Computed values

titanium(IV) carbide (TiC) in Fm-3m, no. 225, Rh dissolved, element-rich limits at μ<sub>i</sub> = μ<sub>i</sub>(pure element) or where a vacancy formation energy reaches zero, other compounds neglected
functional: optB86b-vdW on r2SCAN geometries
remark: the same calculation in r2SCAN missed its lab check
Q (V_C mechanism, equilibrium, Ti-rich, from the most stable site): 3.65 eV
C-rich equilibrium activation enthalpy of diffusion via V_C, with its most stable site as the zero of energy: 6.23 eV